Simulation summary

formula	space group	theory	total magnetic moment per atom [μ_B/atom]
CuFe2InSe4	I-42m, no. 121	r²SCAN	0.00
TlAg2BS3	Pmmn, no. 59	r²SCAN	0.00
AgBe2C	P-3m1, no. 164	r²SCAN	0.00
Tl2SiXeF6	I4/mmm, no. 139	r²SCAN	0.00